{"formula": "orthorhombic ordered Cd0.125Hg0.375Zn0.5Te", "sg": "Pmm2, No. 25", "case": "Al-for-Hg substitution (Al_Hg) (site 2 of 2), 1 in 6", "xc": "HSE06", "remark": "doubtful: it includes the strain energy of another functional's geometry", "substitution energy [eV]": 0.42}
{"formula": "cubic magnesium nitride", "case": "Sr-for-Mg substitution (Sr_Mg), 1 in 24", "xc": "MACE-MPA-0 (machine-learned potential)", "substitution energy [eV]": 1.45}
{"formula": "tetragonal MnAu4Ag", "sg": "P4/mmm, No. 123", "case": "(101) surface, 9.4 Å film", "xc": "SCAN+rVV10", "remark": "not the ground state; doubtful: it includes the strain energy of another functional's geometry", "specific surface energy [J/m²]": 1.53}
{"formula": "triclinic La13Zn2", "sg": "P-1, No. 2", "case": "neutral La interstitial (La_i), 30-atom cell", "xc": "HSE06", "near-Fermi-level density of states (DOS, window half-width ≈ 0.4 eV) [states/eV per atom]": 1.016}
{"formula": "monoclinic Co5Ni3Si4", "sg": "Pm, No. 6", "case": "Sb-for-Si substitution (Sb_Si) (site 4 of 4), 1 in 8", "xc": "HSE06", "substitution energy [eV]": 2.01}
{"formula": "tetragonal Zr4CuAs", "sg": "P4/mcc, No. 124", "xc": "GAM", "near-Fermi-level density of states (DOS, window half-width ≈ 0.4 eV) [states/eV per atom]": 0.926}
{"formula": "Al4AsSb3", "sg": "P3m1", "case": "neutral Sb vacancy (site 2 of 3), 72-atom cell", "xc": "TASK", "remark": "doubtful", "M_tot per cell [μB]": 0.500, "largest local magnetic moment (spin contribution) [μB]": 0.041}
{"formula": "Y2SSeH2", "sg": "P-3m1", "xc": "PBEsol+SOC", "calculated largest energy gap near the Fermi level [eV]": 1.836, "calculated highest occupied to lowest unoccupied eigenvalue gap [eV]": 1.836}